{"formula": "Co3Ni", "sg": "Pmmn", "case": "(100) surface, 4.0 Å film", "xc": "LDA", "total magnetic moment per atom [μB/atom]": 1.52}
{"formula": "Co2TaTe3", "sg": "P21/m, monoclinic", "case": "atomically thin sheet, 2 layers", "xc": "SOGGA", "total magnetic moment per atom [μB/atom]": 0.35}
{"formula": "W3V2Ti2(10-11)", "sg": "R-3m, rhombohedral", "case": "11.2 Å film", "xc": "r2SCAN", "total magnetic moment per atom [μB/atom]": 0.57}
{"formula": "Fe4RuV5(101)", "sg": "P4/mmm, tetragonal", "case": "8.5 Å film", "xc": "r2SCAN", "remark": "doubtful: the cells may be in different spin or electronic states, so their differences needn't come from the stated change", "total magnetic moment per atom [μB/atom]": 0.66}
{"formula": "Co3MnB2(110)", "sg": "Fmm2, orthorhombic", "case": "3.6 Å film", "xc": "HSE03", "total magnetic moment per atom [μB/atom]": 1.57}
{"formula": "CaLaCo4P4", "sg": "P4/mmm", "case": "(101) surface, 14.2 Å film", "xc": "r2SCAN", "total magnetic moment per atom [μB/atom]": 0.17}
{"formula": "gadolinium copper oxide(100)", "sg": "I4/mmm, tetragonal", "case": "7.7 Å film", "xc": "optPBE-vdW", "total magnetic moment per atom [μB/atom]": 2.02}
{"formula": "trimanganese dinitride(0001)", "sg": "R-3c, rhombohedral", "case": "6.8 Å film", "xc": "r2SCAN", "total magnetic moment per atom [μB/atom]": 1.48}
{"formula": "erbium pyrosilicate", "sg": "C2/m, monoclinic", "xc": "PBEsol+SOC", "total magnetic moment per atom [μB/atom]": 0.52}
{"formula": "TiEuO3Cl", "sg": "C2/m, monoclinic", "xc": "PBEsol+SOC", "total magnetic moment per atom [μB/atom]": 0.99}
{"formula": "Fe2HfSr3O9", "sg": "P-3m1, trigonal", "xc": "SCAN+rVV10", "total magnetic moment per atom [μB/atom]": 0.53}
{"formula": "MgMnBi2S4Br2", "sg": "C2/m", "case": "(010) surface, 7.8 Å film", "xc": "r2SCAN+rVV10", "remark": "not the ground state", "total magnetic moment per atom [μB/atom]": 0.50}
{"formula": "dittmarite-type KH2NiPO5(100)", "case": "8.3 Å film", "xc": "r2SCAN", "total magnetic moment per atom [μB/atom]": 0.20}
{"formula": "CdI2-type cobaltous bromide", "case": "atomically thin sheet, 4 layers", "xc": "HSE12", "total magnetic moment per atom [μB/atom]": 1.00}
{"formula": "Ir2FeMg(110)", "sg": "Fm-3m, cubic", "case": "4.3 Å film", "xc": "PBEsol", "total magnetic moment per atom [μB/atom]": 0.64}
{"formula": "Ni3Pt2Fe3Mn2(110)", "sg": "P4mm, tetragonal", "case": "3.7 Å film", "xc": "r2SCAN", "remark": "not the ground state", "total magnetic moment per atom [μB/atom]": 2.13}